LuMo(PO4)3 (R-3), ion: Ag, by: interstitial, directions: 1; r2SCAN (on a learned potential's structures, which DFT didn't relax again where its forces were small, with any size correction from that potential's own relaxations) (remark: here with no correction for the supercell's size); migration barrier for interstitial Ag along the easiest path: 0.85 eV